DFT results

[r²SCAN] Y2Rh4Sn3 (Cmce, no. 64): mean Bader basin volume V_Bader of Y = 15.7 Å^3, mean Bader basin volume V_Bader of Rh = 21.3 Å^3, mean Bader basin volume V_Bader of Sn = 19.5 Å^3
[r²SCAN] In3GaSn3 (P-1, no. 2): mean Bader basin volume V_Bader of In = 25.3 Å^3, mean Bader basin volume V_Bader of Ga = 21.4 Å^3, mean Bader basin volume V_Bader of Sn = 28.0 Å^3
[r²SCAN] Ca2Ni5Si4 (Fmmm, no. 69): mean Bader basin volume V_Bader of Ca = 13.0 Å^3, mean Bader basin volume V_Bader of Ni = 15.3 Å^3, mean Bader basin volume V_Bader of Si = 15.4 Å^3
[r²SCAN] ZrRhIrCu (Pmmm): mean Bader basin volume V_Bader of Zr = 11.7 Å^3, mean Bader basin volume V_Bader of Rh = 16.8 Å^3, mean Bader basin volume V_Bader of Ir = 19.3 Å^3, mean Bader basin volume V_Bader of Cu = 11.9 Å^3